Calculated properties

According to r2SCAN with HSE06 band edges, S vacancy in Cu2HgSiSe3S (space group Cm) (in the growth that favours it most) has a formation energy E_f of the defect with charge +2 for a Fermi level at the top of the valence band of 1.02 eV, a formation energy E_f of the defect with charge +1 for a Fermi level at the top of the valence band of 1.94 eV, a formation energy E_f of the defect with charge 0 for a Fermi level at the top of the valence band of 1.20 eV, a formation energy E_f of the defect with charge -1 for a Fermi level at the top of the valence band of 2.33 eV and a formation energy E_f of the defect with charge -2 for a Fermi level at the top of the valence band of 3.75 eV.
According to DFT-HSE06, the (001) orthorhombic CaCsI3 surface (space group #62) (terminated by 2 I, with I beneath, from the bulk band edges) has an E_vac − E_CBM of 2.1 eV.